clean a-Al2O3, ligand transfer O* + SF4 → O-SF3* + F*, which hands F to a top Al atom (originally bonded to 3 O), 1.11 nm² surface cell by r2SCAN+rVV10 (remark: one patch of a glass that a learned potential made) → equilibrium length of the newly formed F-Al bond in the optimized product structure 1.66 Å, equilibrium length of the newly formed S-O bond in the optimized product structure 1.72 Å